Simulation summary

When an interstitial silver atom in α-Al₂O₃ (spin magnetic moments of 1 and 0 μB in charge states +2 and +1, respectively) is calculated with HISS (remark: the same atoms are lower as another defect; from an extrapolated curve; such barriers missed their lab check, and real ones can be far lower), the classical activation energy for hole capture at charge +1, from the CC diagram is 0.24 eV. When nitrogen substituting for oxygen in hexagonal La₂O₃ (space group #164) (spin magnetic moments of 0 and 1 μB in charge states +5 and +4, respectively) is calculated with HISS (remark: an unsure charge correction; such barriers missed their lab check, and real ones can be far lower), the classical electron-capture energy barrier from the crossing of the configuration-coordinate curves, initial charge +5 is 1.46 eV and the Marcus activation energy for electron capture by the defect in charge state +5 is 1.31 eV. When Bi on B's site in cubic BAs (space group F-43m) (net spin 0 μB at charge +2 and 1 μB at charge +1) is calculated with r2SCAN (remark: such barriers missed their lab check, and real ones can be far lower), the classical activation energy for hole capture at charge +1, from the CC diagram is 0.11 eV and the Marcus-theory energy barrier to hole capture, initial charge +1 is 0.11 eV. When the zinc–gallium complex (Zn_Ga–Ga_Zn) in ZnGaInO₄ (space group #10) (no cation disorder, net spin moment 1 μB in charge state +1 and 0 μB in charge state 0, charge state 0 being a metastable configuration) is calculated with r2SCAN (remark: one charge would lose its carrier to a band; such barriers missed their lab check, and real ones can be far lower), the classical electron-capture energy barrier from the crossing of the configuration-coordinate curves, initial charge +1 is 1.00 eV. We ran DD-r²SCAN on interstitial N in wurtzite AlN (space group P63mc) (net spin 0 μB at charge +3 and 1 μB at charge +2) (remark: the carrier changes its orbital on the way; such barriers missed their lab check, and real ones can be far lower) and found that its classical activation energy for hole capture at charge +2, from the CC diagram is 0.24 eV and its Marcus-theory energy barrier to hole capture, initial charge +2 is 0.17 eV. We ran r2SCAN on As on Ge's site next to C on Ge's site in diamond-cubic Ge (space group Fd-3m) (net spin 0 μB at charge +1 and 1 μB at charge 0) (remark: a lower electronic state was found; the pair isn't bound at some charges; from an extrapolated curve; such barriers missed their lab check, and real ones can be far lower) and found that its classical electron-capture energy barrier from the crossing of the configuration-coordinate curves, initial charge +1 is 0.00 eV, its Marcus activation energy for electron capture by the defect in charge state +1 is 0.01 eV and its Marcus-theory energy barrier to hole capture, initial charge 0 is 0.04 eV. We ran HISS on an interstitial nitrogen atom in c-In₂O₃ (spin magnetic moments of 0 and 1 μB in charge states +3 and +2, respectively) (remark: one vibration describes it poorly; the host also self-traps holes; such barriers missed their lab check, and real ones can be far lower) and found that its classical activation energy for hole capture at charge +2, from the CC diagram is 0.01 eV and its Marcus-theory energy barrier to hole capture, initial charge +2 is 0.01 eV. When In on Si's site next to S on Si's site in diamond cubic Si (space group Fd-3m) (net spin 0 μB at charge +1 and 1 μB at charge 0) is calculated with HISS (remark: from an extrapolated curve; such barriers missed their lab check, and real ones can be far lower), the classical electron-capture energy barrier from the crossing of the configuration-coordinate curves, initial charge +1 is 0.12 eV. We ran DD-r²SCAN on the vacancy–beryllium complex (V_O–Be_Ga) in β-Ga₂O₃ (space group #12) (4 O around the Ga site (mean 1.84 Å) and 3 Ga around the O site (mean 1.91 Å), M = 1 μ_B for charge 0, 0 μ_B for charge -1, charge -1 in its metastable form) (remark: one charge is never the lowest (negative U); the host also self-traps holes; such barriers missed their lab check, and real ones can be far lower) and found that its classical activation energy for hole capture at charge -1, from the CC diagram is 1.40 eV. We ran DD-r²SCAN on beryllium substituting for zirconium in monoclinic ZrO₂ (spin magnetic moments of 1 and 0 μB in charge states -1 and -2, respectively) (remark: it has rearranged away from the named sites; one charge is never the lowest (negative U); the host also self-traps holes; from an extrapolated curve; such barriers missed their lab check, and real ones can be far lower) and found that its classical activation energy for hole capture at charge -2, from the CC diagram is 0.00 eV and its Marcus-theory energy barrier to hole capture, initial charge -2 is 0.00 eV. We ran r2SCAN on the vacancy–copper complex (V_O–Cu_Zn) in zincite (ZnO) (spin magnetic moments of 1 and 0 μB in charge states 0 and -1, respectively) (remark: one charge is never the lowest (negative U); from an extrapolated curve; such barriers missed their lab check, and real ones can be far lower) and found that its classical activation energy for hole capture at charge -1, from the CC diagram is 0.03 eV. We ran HSE06 on Sn on Ga's site next to a vacancy of As in zinc-blende GaAs (space group F-43m) (net spin 0 μB at charge +2 and 1 μB at charge +1) (remark: one charge is never the lowest (negative U); the carrier changes its orbital on the way; from an extrapolated curve; such barriers missed their lab check, and real ones can be far lower) and found that its classical electron-capture energy barrier from the crossing of the configuration-coordinate curves, initial charge +2 is 0.01 eV. When Ca on Ga's site next to P on N's site in wurtzite GaN (space group P63mc) (net spin 1 μB at charge +2 and 0 μB at charge +1, in a metastable form at charge +1) is calculated with HISS (remark: it has rearranged away from the named sites; one charge is never the lowest (negative U); such barriers missed their lab check, and real ones can be far lower), the classical electron-capture energy barrier from the crossing of the configuration-coordinate curves, initial charge +2 is 1.51 eV, the Marcus activation energy for electron capture by the defect in charge state +2 is 1.28 eV and the Marcus-theory energy barrier to hole capture, initial charge +1 is 0.02 eV. When the hydrogen–titanium complex (Hᵢ–Ti_Si) in beta-Si₃N₄ (total magnetization (μB): 1 for q = 0, 0 for q = -1, metastable minimum for q = -1) is calculated with HSE06 (remark: a lower electronic state was found; such barriers missed their lab check, and real ones can be far lower), the classical electron-capture energy barrier from the crossing of the configuration-coordinate curves, initial charge 0 is 0.00 eV and the Marcus activation energy for electron capture by the defect in charge state 0 is 0.01 eV. We ran r2SCAN on an interstitial tungsten atom in baddeleyite-type HfO₂ (spin magnetic moments of 0 and 1 μB in charge states 0 and -1, respectively) (remark: the spin is unsure; a lower electronic state was found; from an extrapolated curve; such barriers missed their lab check, and real ones can be far lower) and found that its classical electron-capture energy barrier from the crossing of the configuration-coordinate curves, initial charge 0 is 0.24 eV and its Marcus activation energy for electron capture by the defect in charge state 0 is 0.14 eV. When Ga on Mg's site in MgO (space group Fm-3m) (net spin 0 μB at charge +1 and 1 μB at charge 0) is calculated with r2SCAN (remark: one charge is never the lowest (negative U); from an extrapolated curve; such barriers missed their lab check, and real ones can be far lower), the classical electron-capture energy barrier from the crossing of the configuration-coordinate curves, initial charge +1 is 0.13 eV, the Marcus activation energy for electron capture by the defect in charge state +1 is 0.15 eV and the Marcus-theory energy barrier to hole capture, initial charge 0 is 2.01 eV. When nitrogen substituting for oxygen in rutile GeO₂ (spin magnetic moments of 1 and 0 μB in charge states 0 and -1, respectively) is calculated with DD-r²SCAN (remark: such barriers missed their lab check, and real ones can be far lower), the classical electron-capture energy barrier from the crossing of the configuration-coordinate curves, initial charge 0 is 0.12 eV, the Marcus activation energy for electron capture by the defect in charge state 0 is 0.12 eV, the classical activation energy for hole capture at charge -1, from the CC diagram is 0.67 eV and the Marcus-theory energy barrier to hole capture, initial charge -1 is 0.61 eV. When an interstitial hydrogen atom complexed with vanadium substituting for silicon in 4H-SiC (k configuration on the Si sublattice, M(q = +1) = 1 μ_B, M(q = 0) = 2 μ_B) is calculated with r2SCAN (remark: from an extrapolated curve; such barriers missed their lab check, and real ones can be far lower), the classical electron-capture energy barrier from the crossing of the configuration-coordinate curves, initial charge +1 is 1.31 eV. We ran r2SCAN on the vacancy–carbon complex (V_O–C_O) in low quartz (SiO₂) (spin magnetic moments of 1 and 2 μB in charge states +1 and 0, respectively) (remark: the spin is unsure; a lower electronic state was found; the carrier changes its orbital on the way; one vibration describes it poorly; such barriers missed their lab check, and real ones can be far lower) and found that its classical activation energy for hole capture at charge 0, from the CC diagram is 0.15 eV and its Marcus-theory energy barrier to hole capture, initial charge 0 is 0.01 eV. When the hydrogen–tantalum complex (Hᵢ–Ta_Hf) in ZrHfO₄ (space group #7) (spin magnetic moments of 0 and 1 μB in charge states +2 and +1, respectively) is calculated with r2SCAN (remark: one charge is never the lowest (negative U); the pair isn't bound at some charges; from an extrapolated curve; such barriers missed their lab check, and real ones can be far lower), the classical electron-capture energy barrier from the crossing of the configuration-coordinate curves, initial charge +2 is 0.00 eV and the Marcus activation energy for electron capture by the defect in charge state +2 is 0.00 eV. When copper substituting for titanium in rutile TiO₂ (space group #136) (spin magnetic moments of 2 and 1 μB in charge states -1 and -2, respectively) is calculated with DD-r²SCAN (remark: depends on the cell's size; such barriers missed their lab check, and real ones can be far lower), the classical electron-capture energy barrier from the crossing of the configuration-coordinate curves, initial charge -1 is 1.11 eV and the Marcus activation energy for electron capture by the defect in charge state -1 is 0.71 eV. When interstitial H in Cu2O (space group Pn-3m) (net spin 0 μB at charge +1 and 1 μB at charge 0, in a metastable form at charge 0) is calculated with DD-r²SCAN (remark: one vibration describes it poorly; such barriers missed their lab check, and real ones can be far lower), the classical activation energy for hole capture at charge 0, from the CC diagram is 1.22 eV. We ran HISS on Ni on Hf's site in HfSiO4 (space group I41/amd) (net spin 2 μB at charge -2 and 1 μB at charge -3) (remark: the carrier changes its orbital on the way; such barriers missed their lab check, and real ones can be far lower) and found that its classical electron-capture energy barrier from the crossing of the configuration-coordinate curves, initial charge -2 is 0.02 eV and its Marcus activation energy for electron capture by the defect in charge state -2 is 0.01 eV. We ran r2SCAN on vanadium substituting for yttrium in C-type Y₂O₃ (at the Y site with 6 O neighbors (average distance 2.28 Å), spin moment 1 μB in the +1 charge state and 2 μB in the 0 charge state) (remark: a real capture probably passes through an excited state; the host also self-traps holes; such barriers missed their lab check, and real ones can be far lower) and found that its classical activation energy for hole capture at charge 0, from the CC diagram is 0.39 eV and its Marcus-theory energy barrier to hole capture, initial charge 0 is 0.31 eV. We ran HSE06 on a zirconium vacancy in zircon-type ZrSiO₄ (spin magnetic moments of 1 and 0 μB in charge states -1 and -2, respectively) (remark: one charge is never the lowest (negative U); the carrier changes its orbital on the way; such barriers missed their lab check, and real ones can be far lower) and found that its classical electron-capture energy barrier from the crossing of the configuration-coordinate curves, initial charge -1 is 2.21 eV and its Marcus-theory energy barrier to hole capture, initial charge -2 is 0.01 eV.